1. pristine Ag(111) surface, reaction CoCp(CO)2 → Co(C5H5)(CO)* + CO* (dissociative adsorption), periodic surface cell, 1.15 nm²: r2SCAN+rVV10 Co-C distance at the transition state (a bond that the reaction breaks) 2.69 Å, lower bound on the transition state's imaginary frequency 140 cm-1